DFT results

r²SCAN predicts that Fe₁₀O₁₁ in P1̄ (remark: not the ground state) has a density of states within about 0.4 eV of the Fermi energy of 0.281 states/eV per atom, a spin polarization near the Fermi level of -99.94 % and a maximum site-projected spin moment of 3.737 μ_B. DD-r2SCANH predicts that a Ti dopant on a Ga site in In₃GaP₃As in Amm2 (1 in 4) has a calculated HOMO-LUMO energy gap ΔEHL of 1.253 eV, a net magnetic moment of the simulation cell (spin only) of 1 μ_B and a maximum site-projected spin moment of 0.843 μ_B. PBEsol gives a Sb dopant on a Bi site (next to 6 Hf) in Hf₃TiBi₂P₂ in P3m1 (1 in 8) a density of states within about 0.4 eV of the Fermi energy of 0.350 states/eV per atom. PBEsol gives a (0001)-oriented surface of Au in Fm3̄m (9.8 Å film) a density of states within about 0.2 eV of the Fermi energy of 0.306 states/eV per atom. PET-OMAD-S (machine-learned potential) predicts that a neutral Se vacancy (site 2 of 3) in W3MoSe3Te5 in Cm (24-atom cell, from the pure elements) (remark: doubtful: it includes the strain energy of another functional's geometry) has a ΔEf of 3.4 eV. r2SCAN+rVV10 gives Sc₂Mn₃Zn₃Cd in Cm (remark: doubtful: the cell and its end members may not have kept one structure) a mixing energy relative to Sc₂Mn₃Zn₄ and Sc₂Mn₃Cd₄ in the Fmmm structure of 64.03 meV/atom. HISS predicts that a (0001)-oriented slab of Ta₂Nb₅ (about 13 Å thick ({111} on the underlying cubic axes), with V for the outermost Ta) (remark: doubtful: the result may owe much to the strain of another method's geometry) has a density of states within about 0.2 eV of the Fermi energy of 0.754 states/eV per atom, a spin polarization near the Fermi level of 11.59 % and a maximum site-projected spin moment of 2.308 μ_B. PBEsol gives NaBi2NbO6 in P21/c (remark: doubtful) a hole conductivity effective mass (directional harmonic mean) of 0.806 m_e.